Computed values

Q: What does r2SCAN meta-GGA give for Rh₆PtCu in C2/m?
A: The Rh–Cu nearest-neighbor distance is 2.63 Å, the first-neighbor distance r(Rh–Rh) is 2.64 Å and the Rh–Pt nearest-neighbor distance is 2.68 Å.

Q: What does r2SCAN meta-GGA give for BiHP4O12 in P-1?
A: The H–O nearest-neighbor distance is 0.99 Å, the P–O nearest-neighbor distance is 1.47 Å and the Bi–O nearest-neighbor distance is 2.32 Å.

Q: What does r2SCAN meta-GGA give for CaCuSb in P6₃/mmc?
A: The Cu–Sb nearest-neighbor distance is 2.56 Å and the Ca–Cu nearest-neighbor distance is 3.29 Å.

Task: estimate the r2SCAN meta-GGA result for Sc₂Cu₅Al₅ in Pmmm.
Answer: Cu–Al nearest-neighbor distance 2.44 Å, first-neighbor distance r(Cu–Cu) 2.47 Å and Sc–Cu nearest-neighbor distance 2.90 Å

Task: estimate the r²SCAN+U result for TlCe(CO3)2 in C2/c.
Answer: C–O nearest-neighbor distance 1.27 Å, Ce–O nearest-neighbor distance 2.40 Å and Tl–O nearest-neighbor distance 2.88 Å

Task: estimate the r2SCAN meta-GGA result for Ta2Cr3Ge in P63/mmc.
Answer: first-neighbor distance r(Cr–Cr) 2.31 Å, Cr–Ge nearest-neighbor distance 2.51 Å and Ta–Cr nearest-neighbor distance 2.85 Å

Task: estimate the r2SCAN meta-GGA result for Tm₉Fe₁₀Ge₁₀ in Immm.
Answer: first-neighbor distance r(Fe–Fe) 2.47 Å, Fe–Ge nearest-neighbor distance 2.49 Å, first-neighbor distance r(Ge–Ge) 2.69 Å, Tm–Ge nearest-neighbor distance 2.78 Å and Tm–Fe nearest-neighbor distance 3.00 Å

Task: estimate the r2SCAN meta-GGA result for Mn₄GaSnC₂ in P6̄m2.
Answer: Mn–C nearest-neighbor distance 2.00 Å, Mn–Ga nearest-neighbor distance 2.67 Å and Mn–Sn nearest-neighbor distance 2.91 Å

Task: estimate the r2SCAN meta-GGA result for ordered Zr₀.₂₅Ti₀.₇₅Sb in R3.
Answer: Ti–Sb nearest-neighbor distance 2.81 Å and Zr–Sb nearest-neighbor distance 2.88 Å

Q: What does r2SCAN meta-GGA give for Ti2CrNiRh2Al2 in P-4m2?
A: The Ni–Al nearest-neighbor distance is 2.58 Å, the Rh–Al nearest-neighbor distance is 2.58 Å, the Ti–Ni nearest-neighbor distance is 2.60 Å, the Ti–Rh nearest-neighbor distance is 2.60 Å and the Ti–Cr nearest-neighbor distance is 2.61 Å.

Q: What does r2SCAN meta-GGA give for Tl2MnPaS4 in P2/m?
A: The Mn–S nearest-neighbor distance is 2.62 Å, the Pa–S nearest-neighbor distance is 2.66 Å and the Tl–S nearest-neighbor distance is 3.24 Å.

Task: estimate the r2SCAN meta-GGA result for Ba2Pd4Sn3 in Cmce.
Answer: Pd–Sn nearest-neighbor distance 2.75 Å and Ba–Pd nearest-neighbor distance 3.03 Å

Task: estimate the r²SCAN+U result for Sr₂NiTeO₆ in Fm3̄m.
Answer: Te–O nearest-neighbor distance 1.91 Å, Ni–O nearest-neighbor distance 2.05 Å and Sr–O nearest-neighbor distance 2.80 Å

Task: estimate the r2SCAN meta-GGA result for Zr3Al3C in Fd-3m.
Answer: Zr–C nearest-neighbor distance 2.31 Å and first-neighbor distance r(Al–Al) 2.69 Å

Q: What does r²SCAN+rVV10 give for Ba3Pd4Bi4 in Pmmm?
A: The Pd–Bi nearest-neighbor distance is 2.67 Å, the Ba–Pd nearest-neighbor distance is 3.55 Å and the Ba–Bi nearest-neighbor distance is 3.56 Å.

Task: estimate the r²SCAN+rVV10 result for Cs₂HgU₃S₈ in Cm.
Answer: U–S nearest-neighbor distance 2.60 Å, Hg–S nearest-neighbor distance 2.99 Å and Cs–S nearest-neighbor distance 3.41 Å

Q: What does r²SCAN+rVV10 give for Tl₂PuGeSe₄ in P2/m?
A: The Pu–Se nearest-neighbor distance is 2.79 Å, the Ge–Se nearest-neighbor distance is 2.81 Å and the Tl–Se nearest-neighbor distance is 3.26 Å.

Task: estimate the r²SCAN+rVV10 result for Ce(HPO₃)₂ in P3̄m1.
Answer: H–P nearest-neighbor distance 1.40 Å, P–O nearest-neighbor distance 1.53 Å and Ce–O nearest-neighbor distance 2.23 Å

Q: What does r2SCAN meta-GGA give for Sc4PdPt3 in P4/mmm?
A: The Sc–Pt nearest-neighbor distance is 2.84 Å and the Sc–Pd nearest-neighbor distance is 2.85 Å.

Task: estimate the r2SCAN meta-GGA result for Y₃MgNi₈ in R3m.
Answer: first-neighbor distance r(Ni–Ni) 2.45 Å, Y–Ni nearest-neighbor distance 2.82 Å and Mg–Ni nearest-neighbor distance 2.85 Å

Q: What does r2SCAN meta-GGA give for La₄Ir₃ in C2/m?
A: The La–Ir nearest-neighbor distance is 2.80 Å.

Q: What does r2SCAN meta-GGA give for Ba₂AuSn₃ in Fmmm?
A: The Au–Sn nearest-neighbor distance is 2.69 Å and the Ba–Sn nearest-neighbor distance is 3.73 Å.

Q: What does r²SCAN+rVV10 give for C₁₄H₁₃Cl₂NO₄ in P1̄?
A: The C–Cl nearest-neighbor distance is 1.74 Å.

Q: What does r2SCAN meta-GGA give for HfTa2Sb in Cmcm?
A: The Ta–Sb nearest-neighbor distance is 2.83 Å, the first-neighbor distance r(Ta–Ta) is 2.88 Å and the Hf–Sb nearest-neighbor distance is 2.90 Å.